Sc<sub>6</sub>MgRu<sub>5</sub> [No. 71] was studied in DFT (r2SCAN), where its volume-normalised absorption cross-section of a small spherical particle in water over 400–700 nm equals 15 μm²/μm³ and its volume-normalised absorption cross-section of a small spherical particle in water over 700–1350 nm equals 6.8 μm²/μm³. Zr3AgN [Pm-3m] was studied in DFT (r2SCAN), where its volume-normalised absorption cross-section of a small spherical particle in water over 400–700 nm equals 14 μm²/μm³ and its volume-normalised absorption cross-section of a small spherical particle in water over 700–1350 nm equals 5.4 μm²/μm³. Ta4RhIr3 [Pmmm] was studied in DFT (r2SCAN), where its volume-normalised absorption cross-section of a small spherical particle in water over 400–700 nm equals 8.7 μm²/μm³ and its volume-normalised absorption cross-section of a small spherical particle in water over 700–1350 nm equals 8.1 μm²/μm³. Ni<sub>2</sub>ZnAl<sub>2</sub> [No. 164] was studied in DFT (r2SCAN), where its volume-normalised absorption cross-section of a small spherical particle in water over 400–700 nm equals 22 μm²/μm³ and its volume-normalised absorption cross-section of a small spherical particle in water over 700–1350 nm equals 6.5 μm²/μm³. Within DFT (r2SCAN), La<sub>2</sub>PtAgGe<sub>4</sub> [No. 38] is found to have a volume-normalised absorption cross-section of a small spherical particle in water over 400–700 nm of 16 μm²/μm³ and a volume-normalised absorption cross-section of a small spherical particle in water over 700–1350 nm of 5.2 μm²/μm³. Within DFT (r2SCAN), TaFePt<sub>2</sub> [No. 123] is found to have a volume-normalised absorption cross-section of a small spherical particle in water over 400–700 nm of 10 μm²/μm³ and a volume-normalised absorption cross-section of a small spherical particle in water over 700–1350 nm of 3.0 μm²/μm³. MgIn<sub>11</sub> [No. 123] was studied in DFT (r2SCAN), where its volume-normalised absorption cross-section of a small spherical particle in water over 400–700 nm equals 3.4 μm²/μm³ and its volume-normalised absorption cross-section of a small spherical particle in water over 700–1350 nm equals 0.96 μm²/μm³. La<sub>2</sub>Cu<sub>4</sub>ZnGe<sub>3</sub> [No. 115] was studied in DFT (r2SCAN), where its volume-normalised absorption cross-section of a small spherical particle in water over 400–700 nm equals 18 μm²/μm³ and its volume-normalised absorption cross-section of a small spherical particle in water over 700–1350 nm equals 7.6 μm²/μm³. Within r2SCAN+rVV10, germanium arsenide (GeAs) [No. 160] is found to have a volume-normalised absorption cross-section of a small spherical particle in water over 400–700 nm of 2.8 μm²/μm³ and a volume-normalised absorption cross-section of a small spherical particle in water over 700–1350 nm of 0.23 μm²/μm³. Within DFT (r2SCAN), Mg2SbN [P63/mmc] is found to have a volume-normalised absorption cross-section of a small spherical particle in water over 400–700 nm of 22 μm²/μm³ and a volume-normalised absorption cross-section of a small spherical particle in water over 700–1350 nm of 4.0 μm²/μm³. YAu<sub>8</sub>In<sub>2</sub> [No. 12] was studied in DFT (r2SCAN), where its volume-normalised absorption cross-section of a small spherical particle in water over 400–700 nm equals 19 μm²/μm³ and its volume-normalised absorption cross-section of a small spherical particle in water over 700–1350 nm equals 4.1 μm²/μm³. Within DFT (r2SCAN), ScZrNiZn [F-43m] is found to have a volume-normalised absorption cross-section of a small spherical particle in water over 400–700 nm of 15 μm²/μm³ and a volume-normalised absorption cross-section of a small spherical particle in water over 700–1350 nm of 8.2 μm²/μm³.